Calculated properties

LDA predicts that a (100) surface slab of CaRuCuSi2 (ca. 8 Å thick) has a computed band gap of 0.00 eV. LDA predicts that a freestanding sheet of CoAsO4 [C2/m, #12] (2-layer) has a computed smallest direct gap of 1.126 eV.